Computed values

At the one-shot HSE06 on r2SCAN+rVV10 orbitals and geometries level, a free-standing (100) film of 6 cation layers cut from polar orthorhombic (Pca21) ZrO2 (polar axis c, with 1 × (O replaced by 2 F) on each face per 26 Å² cell) (remark: not checked against measurements; the k-mesh can miss a band edge) shows an electron affinity from the bulk CBM, averaged over both surfaces of 3.32 eV.

According to one-shot HSE06 on r2SCAN+rVV10 orbitals and geometries, a vacuum-separated HfO2 (111) slab containing 6 cation planes and constructed from the non-centrosymmetric orthorhombic structure (space group Pca2_1) (polar axis c, 1×2 cell, with 2 × (OH⁻ added on the positive face and H⁺ added on the negative face) per 90 Å² cell) (remark: not checked against measurements; sensitive to the arrangement of H; the k-mesh can miss a band edge) has a bulk-referenced electron affinity (positive polarization face) of 1.39 eV and an electron affinity χ of the negatively poled surface, referenced to the bulk conduction band minimum of 1.02 eV.

At the one-shot HSE06 on r2SCAN+rVV10 orbitals and geometries level, a freestanding anatase-phase (I41/amd) TiO2 nanosheet with (100) faces and 8 cation layers (at -2% biaxial strain, bare) (remark: not checked against measurements; one-shot gaps come out too wide in this compound; the k-mesh can miss a band edge) shows an electron affinity from the bulk CBM, averaged over both surfaces of 4.06 eV.

According to r2SCAN+rVV10, a free-standing (101) film of 5 cation layers cut from tetragonal (P42/nmc) Hf0.5Zr0.5O2 (indexed on a 3.6 × 3.6 × 5.2 Å cell, Hf and Zr in alternate planes, at -1.5% biaxial strain, bare) (remark: not checked against measurements; the k-mesh can miss a band edge) has a bulk-referenced electron affinity (positive polarization face) of 2.88 eV and an electron affinity χ of the negatively poled surface, referenced to the bulk conduction band minimum of 2.94 eV.